First-principles data

the reaction dmbd* → CH3C(CH2)C(CH2)CH2* + H* on Ru(10-15) (dmbd: 2,3-dimethylbutadiene) was studied in rev-vdW-DF2 (remark: this method missed its lab check), where its activation energy from the adsorbed reactant equals 0.55 eV and its transition-state energy relative to the gas-phase reactant equals -2.62 eV.